First-principles data

| Compound | Space group | Theory | Result |
|---|---|---|---|
| monoclinic Li₇Co₃Mn₂O₁₂ | C2/m | r²SCAN+U | hole mass (along a) 3.8 m_e; hole mass (along b) 3.8 m_e; hole mass (normal to the ab plane) 12 m_e |
| triclinic FeV(PO₄)₂F₂ | P1̄ | r²SCAN+U | hole mass (at 20° from c) 2.6 m_e; hole mass (at 12° from the normal to the ac plane) 13 m_e; hole mass (at 21° from the normal to the bc plane) 24 m_e |
| monoclinic K₂Tl₃Cl₅ | C2/m | r²SCAN+rVV10 | hole mass (normal to the bc plane) 2.1 m_e; hole mass (along c) 5.6 m_e; hole mass (along b) 8.4 m_e |
| CaLa2NpN4 | Fmm2 | r2SCAN meta-GGA | hole mass (along a) 1.4 m_e; hole mass (along c) 3.4 m_e; hole mass (along b) 7.0 m_e |
| triclinic C₁₀H₂₄GaN₃ | P1̄ | r²SCAN+rVV10 | hole mass (at 14° from [01−1]) 7.1 m_e; hole mass (at 23° from [1−10]) 31 m_e |
| trigonal CsGa(SO₄)₂ | P3̄ | r2SCAN meta-GGA | hole mass (in the ab plane) 5.7 m_e; hole mass (along c) 3.3 m_e |
| rhombohedral KPt₂Se₃ | R3̄m | r²SCAN+rVV10 | hole mass (in the ab plane) 1.4 m_e; hole mass (along c) 1.1 m_e |
| EuHAt | P4/nmm | r²SCAN+rVV10 | hole mass (in the ab plane) 22 m_e |